First-principles data

| Compound | Space group | Case | Functional | Heat of solution at saturation [eV] | Change of volume [Å³ per solute atom] |
|---|---|---|---|---|---|
| HfAl4C4 | P-3m1 | dilute O solute on C's site | r2SCAN | -0.62 | -4.3 |